r2SCAN run on La3N4Nb in Pmn21 finished: net magnetization = 0.00 μ_B/atom
r2SCAN run on FeMg3Y4 in P4/mmm finished: net magnetization = 0.00 μ_B/atom
r²SCAN+rVV10 run on RbNiP in P21/m finished: net magnetization = 0.00 μ_B/atom
r2SCAN run on SbSn2Sr5 in I4/mcm finished: net magnetization = 0.00 μ_B/atom
r2SCAN run on BaSr2Zn2 in C2/c finished: net magnetization = 0.01 μ_B/atom
r2SCAN run on BaCoLa2S5 in I4/mcm finished: net magnetization = 0.00 μ_B/atom
r2SCAN run on Rb2RhF8 in C2/m finished: net magnetization = 0.09 μ_B/atom
r²SCAN+rVV10 run on AsBi2Ca5 in Pnma finished: net magnetization = 0.00 μ_B/atom
r2SCAN run on AlGe2La5 in I4/mcm finished: net magnetization = 0.00 μ_B/atom
r2SCAN run on IrO6SrTi in P312 finished: net magnetization = 0.00 μ_B/atom
r2SCAN run on Ca6N3H2 in C2/m finished: net magnetization = 0.00 μ_B/atom
r2SCAN run on Bi2MnSc6 in P-62m finished: net magnetization = 0.14 μ_B/atom